DFT results

* (P + N)-doped rutile TiO₂ (8-f.u. cell, 1 Ti replaced with P, 1 O replaced with N), configuration: lowest energy found, geometry: stress-free, space group: P1, axes: ideal rutile with a ≤ b, single domain, 0 K, fixed strain: DFT (PBEsol) (remark: the same calculation in r2SCAN+rVV10 missed its lab check; the cell is polar, so this may be a frozen ferroelectric's response; undoped rutile TiO2 comes out much too soft) smallest eigenvalue of the static dielectric tensor 55.4, intermediate principal value of the static permittivity tensor 72.0, static dielectric constant κ along the highest-permittivity principal axis 97.2
* perovskite SrHfO₃ with 1 Ca substituting for Hf and 1 O vacancy per 8 formula units, lowest-energy configuration found, zero stress, space group P1, pseudocubic axes a ≤ b ≤ c, single-domain response at 0 K and constant strain: DFT (PBEsol) (remark: the same calculation in r2SCAN+rVV10 missed its lab check; the cell is polar, so this may be a frozen ferroelectric's response) smallest eigenvalue of the static dielectric tensor 26.1, intermediate principal value of the static permittivity tensor 30.3, static dielectric constant κ along the highest-permittivity principal axis 40.4
* Mg-doped rutile TiO₂ with 1 Mg replacing Ti and 1 O vacancy per 8 formula units, single-domain epitaxial (001) film at 0 K, biaxial strain of -2%, fixed cell, most stable of the arrangements tested, Cm phase, ideal rutile frame with a ≤ b: DFT (PBEsol) (remark: the same calculation in r2SCAN+rVV10 missed its lab check; the cell is polar, so this may be a frozen ferroelectric's response; undoped rutile TiO2 comes out much too soft) smallest eigenvalue of the static dielectric tensor 66.7, intermediate principal value of the static permittivity tensor 108, static dielectric constant κ along the highest-permittivity principal axis 109
* TiO₂ in the rutile structure, single-domain C2/m phase at 0 K, (111) thin film with -2% in-plane biaxial strain, axes as in undistorted rutile, a ≤ b, strain held fixed: DFT (LDA) (remark: the same calculation in r2SCAN+rVV10 missed its lab check; functionals disagree on whether it's polar; undoped rutile TiO2 comes out much too soft) smallest eigenvalue of the static dielectric tensor 97.4, intermediate principal value of the static permittivity tensor 157, static dielectric constant κ along the highest-permittivity principal axis 446
* superlattice of alternating (111) layers of perovskite SrTiO₃ and CaZrO₃, 3 and 1 cation planes in turn, stress-free, space group R3, pseudocubic axes a ≤ b ≤ c, single domain at 0 K and fixed strain: DFT (LDA) (remark: the same calculation in r2SCAN+rVV10 missed its lab check; the cell is polar, so this may be a frozen ferroelectric's response; omits the quantum motion that keeps real SrTiO3 non-polar) smallest eigenvalue of the static dielectric tensor 61.5, intermediate principal value of the static permittivity tensor 62.6, static dielectric constant κ along the highest-permittivity principal axis 63.8
* rutile TiO2 with 1 Hf for Ti in 8 formula units, (110) film clamped to the lattice of SnO2, space group P1, the ideal rutile cell's axes a ≤ b, single domain at 0 K and fixed strain: DFT (PBEsol) (remark: the same calculation in r2SCAN+rVV10 missed its lab check; functionals give different space groups; for one orientation of the dopants; the cell is polar, so this may be a frozen ferroelectric's response; undoped rutile TiO2 comes out much too soft) smallest eigenvalue of the static dielectric tensor 55.8, intermediate principal value of the static permittivity tensor 70.1, static dielectric constant κ along the highest-permittivity principal axis 230
* perovskite polymorph of SrTiO₃, (001) film at 0% biaxial strain, space group Cc, pseudocubic axes a ≤ b, single domain at 0 K and fixed strain: DFT (PBEsol) (remark: the same calculation in r2SCAN+rVV10 missed its lab check; a very soft mode makes the permittivity uncertain normal to the film; functionals disagree on how polar it is; the cell is polar, so this may be a frozen ferroelectric's response; its symmetry isn't settled; omits the quantum motion that keeps real SrTiO3 non-polar) smallest eigenvalue of the static dielectric tensor 142, intermediate principal value of the static permittivity tensor 277, static dielectric constant κ along the highest-permittivity principal axis 329
* perovskite CaTiO3 with 1 Zr for Ti in 8 formula units, stress-free, space group P1, pseudocubic axes a ≤ b ≤ c, single domain at 0 K and fixed strain: DFT (LDA) (remark: the same calculation in r2SCAN+rVV10 missed its lab check; the cell is polar, so this may be a frozen ferroelectric's response; r2SCAN+rVV10 overestimates undoped CaTiO3's permittivity) smallest eigenvalue of the static dielectric tensor 138, intermediate principal value of the static permittivity tensor 183, static dielectric constant κ along the highest-permittivity principal axis 229
* (111)-stacked superlattice of MgO and BeO, both in the sodium chloride structure, alternating slabs of 3 and 1 cation planes, no applied stress, C2/m, pseudocubic basis (a ≤ b ≤ c), constant-strain value for one domain at 0 K: DFT (LDA) (remark: not checked against measurements; the rock-salt cell is probably only metastable; r2SCAN+rVV10 misses the rise in permittivity seen in real (Be,Mg)O films) smallest eigenvalue of the static dielectric tensor 8.41, intermediate principal value of the static permittivity tensor 11.0, static dielectric constant κ along the highest-permittivity principal axis 12.4
* rutile TiO2 with 1 Sc for Ti and 1 interstitial H in 16 formula units, lowest arrangement found, stress-free, space group P1, the ideal rutile cell's axes a ≤ b, single domain at 0 K and fixed strain: r²SCAN+rVV10 with PBEsol's Born charges and ε∞ (remark: this method missed its lab check; the rutile cell can't hold a distortion that may lower it; functionals disagree on how polar it is; the cell is polar, so this may be a frozen ferroelectric's response; undoped rutile TiO2 comes out much too soft) smallest eigenvalue of the static dielectric tensor 141, intermediate principal value of the static permittivity tensor 164, static dielectric constant κ along the highest-permittivity principal axis 320
* TiO₂/HfO₂ superlattice (anatase structure, (001) orientation), 3 and 1 cation planes in turn, stress-free, space group P-421m, the ideal anatase cell's axes a ≤ b, single domain at 0 K and fixed strain: DFT (LDA) (remark: the same calculation in r2SCAN+rVV10 missed its lab check; functionals disagree on whether it's polar) smallest eigenvalue of the static dielectric tensor 19.6, intermediate principal value of the static permittivity tensor 700, static dielectric constant κ along the highest-permittivity principal axis 700
* perovskite SrHfO3 with 1 Mg for Hf and 2 Ta for Hf in 8 formula units, lowest arrangement found, stress-free, space group P-1, pseudocubic axes a ≤ b ≤ c, single domain at 0 K and fixed strain: DFT (PBEsol) (remark: the same calculation in r2SCAN+rVV10 missed its lab check) smallest eigenvalue of the static dielectric tensor 29.7, intermediate principal value of the static permittivity tensor 32.1, static dielectric constant κ along the highest-permittivity principal axis 39.5
* Ba-alloyed SrTiO₃ perovskite with 3 Ba on the Sr sublattice per 4 formula units, lowest arrangement found, (001) film at -1% biaxial strain, space group Pm, pseudocubic axes a ≤ b, single domain at 0 K and fixed strain: DFT (PBEsol) (remark: the same calculation in r2SCAN+rVV10 missed its lab check; functionals give different space groups; for one orientation of the dopants; the cell is polar, so this may be a frozen ferroelectric's response; omits the quantum motion that keeps real SrTiO3 non-polar) smallest eigenvalue of the static dielectric tensor 34.4, intermediate principal value of the static permittivity tensor 365, static dielectric constant κ along the highest-permittivity principal axis 520
* Al-doped rutile TiO₂ with 2 Al replacing Ti and 1 O vacancy per 16 formula units, lowest arrangement found, (110) film strained 50% of the way to the lattice of IrO2, space group Cm, the ideal rutile cell's axes a ≤ b, single domain at 0 K and fixed strain: r²SCAN+rVV10 with PBEsol's Born charges and ε∞ (remark: this method missed its lab check; the rutile cell can't hold a distortion that may lower it; for one orientation of the dopants; the cell is polar, so this may be a frozen ferroelectric's response; undoped rutile TiO2 comes out much too soft) smallest eigenvalue of the static dielectric tensor 70.2, intermediate principal value of the static permittivity tensor 73.4, static dielectric constant κ along the highest-permittivity principal axis 93.7
* perovskite CaTiO₃ with 1 Ti replaced by Y and 1 O by F in a supercell of 8 formula units, lowest-energy configuration found, zero stress, space group P1, pseudocubic axes a ≤ b ≤ c, single-domain response at 0 K and constant strain: r²SCAN+rVV10 with PBEsol's Born charges and ε∞ (remark: this method missed its lab check; the cell is polar, so this may be a frozen ferroelectric's response; r2SCAN+rVV10 overestimates undoped CaTiO3's permittivity) smallest eigenvalue of the static dielectric tensor 65.4, intermediate principal value of the static permittivity tensor 74.5, static dielectric constant κ along the highest-permittivity principal axis 81.7
* rutile TiO₂ supercell (8 formula units) with 1 Si substituting for Ti, stress-free, space group C2/m, the ideal rutile cell's axes a ≤ b, single domain at 0 K and fixed strain: DFT (PBEsol) (remark: the same calculation in r2SCAN+rVV10 missed its lab check; undoped rutile TiO2 comes out much too soft) smallest eigenvalue of the static dielectric tensor 76.3, intermediate principal value of the static permittivity tensor 101, static dielectric constant κ along the highest-permittivity principal axis 151
* perovskite polymorph of CaHfO₃, single-domain P21/c phase at 0 K, (111) thin film with -2% in-plane biaxial strain, axes apc ≤ bpc ≤ cpc, strain held fixed: DFT (LDA) (remark: not checked against measurements) smallest eigenvalue of the static dielectric tensor 22.2, intermediate principal value of the static permittivity tensor 22.8, static dielectric constant κ along the highest-permittivity principal axis 33.8
* perovskite-type SrHfO₃ incorporating 2 H in the interstices and 1 vacancy on the Sr sublattice per 8 formula units, lowest-energy config. found, stress = 0, SG Pm, pseudocubic a ≤ b ≤ c, single domain, 0 K, const. strain: r²SCAN+rVV10 with PBEsol's Born charges and ε∞ (remark: this method missed its lab check) smallest eigenvalue of the static dielectric tensor 24.1, intermediate principal value of the static permittivity tensor 25.2, static dielectric constant κ along the highest-permittivity principal axis 28.1
* perovskite SrHfO3 with 1 N for O and 1 F for O in 8 formula units, lowest arrangement found, stress-free, space group P1, pseudocubic axes a ≤ b ≤ c, single domain at 0 K and fixed strain: DFT (LDA) (remark: the same calculation in r2SCAN+rVV10 missed its lab check) smallest eigenvalue of the static dielectric tensor 24.9, intermediate principal value of the static permittivity tensor 27.4, static dielectric constant κ along the highest-permittivity principal axis 28.1
* anatase TiO2 with 1 Hf for Ti in 8 formula units, (101) film at -2% biaxial strain, space group Cm, the ideal anatase cell's axes, single domain at 0 K and fixed strain: r²SCAN+rVV10 with PBEsol's Born charges and ε∞ (remark: this method missed its lab check) smallest eigenvalue of the static dielectric tensor 22.0, intermediate principal value of the static permittivity tensor 42.4, static dielectric constant κ along the highest-permittivity principal axis 65.0
* perovskite polymorph of CaTiO₃, film orientation (001), biaxial strain 0%, space group Pnma (No. 62), pseudocubic frame with a ≤ b, single domain, temperature 0 K, constant strain: DFT (LDA) (remark: the same calculation in r2SCAN+rVV10 missed its lab check; functionals disagree over twofold along one direction; r2SCAN+rVV10 overestimates undoped CaTiO3's permittivity) smallest eigenvalue of the static dielectric tensor 173, intermediate principal value of the static permittivity tensor 194, static dielectric constant κ along the highest-permittivity principal axis 207
* rutile TiO2 with 2 Al for Ti and 2 interstitial Li in 8 formula units, lowest arrangement found, stress-free, space group C2, the ideal rutile cell's axes a ≤ b, single domain at 0 K and fixed strain: DFT (LDA) (remark: the same calculation in r2SCAN+rVV10 missed its lab check; undoped rutile TiO2 comes out much too soft) smallest eigenvalue of the static dielectric tensor 28.1, intermediate principal value of the static permittivity tensor 36.6, static dielectric constant κ along the highest-permittivity principal axis 61.1
* Ruddlesden-Popper form of Sr₃Hf₂O₇, single-domain (001) film, -2% epitaxial strain, C2/c phase, parent Ruddlesden-Popper axes a ≤ b, T = 0 K, fixed strain: DFT (LDA) (remark: not checked against measurements) smallest eigenvalue of the static dielectric tensor 16.4, intermediate principal value of the static permittivity tensor 24.9, static dielectric constant κ along the highest-permittivity principal axis 35.4
* Pb-doped, O-deficient anatase TiO₂ (2 Pb_Ti + 2 V_O in 8 f.u.), stress-free P1̄ cell, most stable atomic arrangement found, axes from the ideal anatase lattice (a ≤ b), evaluated for a single domain at 0 K with strain clamped: DFT (PBEsol) (remark: the same calculation in r2SCAN+rVV10 missed its lab check; the anatase cell is probably only metastable) smallest eigenvalue of the static dielectric tensor 14.6, intermediate principal value of the static permittivity tensor 17.7, static dielectric constant κ along the highest-permittivity principal axis 23.9